Calculated properties

- reaction Al(CH3)2Cl* → Al(CH3)Cl* + CH3* on Al-terminated RuAl(100) precovered with 1.9 chd per nm², 1.61 nm² cell, chd: 1,3-cyclohexadiene: rev-vdW-DF2 Al-C distance in the transition state (breaking bond) 3.52 Å, magnitude of the transition state's imaginary frequency (rigid slab) 195 cm-1, net Bader charge on the adsorbate in the transition state -0.45 e, zero-point correction to the forward barrier -0.05 eV